Simulation summary

Q: What does HSEsol give for MnPBr (space group Pca2_1, orthorhombic) (alternating spin-up and spin-down (001) planes)?
A: The largest spin moment on one atom is 3.692 μB.

Task: estimate the GGA-PBEsol result for Pb2ScNbO6 (space group Amm2).
Answer: hole mass (harmonic mean over directions) 0.564 m_e

Q: What does GGA-PBEsol give for Au2CuSn3 (space group P-3m1) (remark: doubtful: it includes the strain energy of another functional's geometry)?
A: The formation energy is -0.16 eV per atom.

Q: What does SevenNet-0+D3(BJ) (machine-learned potential) give for Ti2N2ClBr (space group Pmm2, orthorhombic) (remark: without LO-TO splitting)?
A: The highest zone-center phonon is 535 cm⁻¹.

Q: What does GGA-PBEsol give for edgarbaileyite (Hg6Si2O7) (ε_biax = +2% in the (010) plane)?
A: The computed smallest direct gap is 1.237 eV.

Q: What does LDA+U give for Ta3VO10 (space group Pm, monoclinic) (at the lattice parameters of Ta3NbO10)?
A: The electron effective mass is 1.82 electron masses.

Task: estimate the r²SCAN result for In4S5Se (space group C2).
Answer: lowest optical phonon at the zone centre (negative if imaginary) 60.60 cm⁻¹

Q: What does GGA-PBE give for TiSiAs2O (space group Cm, monoclinic)?
A: The volume is 17.9 Å³ per atom.